intermetallic NbPd3Al2 [P4/mmm, no. 123] by DFT-r2SCAN -> ε′(633 nm) -6.7, ε2 at 633 nm 11
AuSn2As (gold tin arsenide) [R-3m, no. 166] by DFT-r2SCAN -> ε′(633 nm) -26, ε2 at 633 nm 28
intermetallic NiRuSn4 [I4/mcm, no. 140] by DFT-r2SCAN -> ε′(633 nm) 7.7, ε2 at 633 nm 17
intermetallic YPd4Pt [C2/m, no. 12] by DFT-r2SCAN -> ε′(633 nm) -4.0, ε2 at 633 nm 23
Cs2CaInSb2 [Ibam] by r²SCAN+rVV10 -> ε′(633 nm) 9.7, ε2 at 633 nm 7.1
intermetallic Sc3Pd12Cu [P4/mmm, no. 123] by DFT-r2SCAN -> ε′(633 nm) 13, ε2 at 633 nm 21
intermetallic Nb5Ir4Ga [P4/mmm, no. 123] by DFT-r2SCAN -> ε′(633 nm) 13, ε2 at 633 nm 28
MgRh5Ga4 [P4/mmm] by DFT-r2SCAN -> ε′(633 nm) 3.3, ε2 at 633 nm 17
HfZr3N (hafnium zirconium nitride) [Cm, no. 8] by DFT-r2SCAN -> ε′(633 nm) 1.7, ε2 at 633 nm 24
intermetallic AgGa6Al2 [P-6m2, no. 187] by DFT-r2SCAN -> ε′(633 nm) -58, ε2 at 633 nm 17
Ca3ZnGa3Ge2 (calcium zinc gallium germanide) [P-62m, no. 189] by DFT-r2SCAN -> ε′(633 nm) 2.8, ε2 at 633 nm 38
TiMoN [P4/nmm] by DFT-r2SCAN -> ε′(633 nm) 5.6, ε2 at 633 nm 29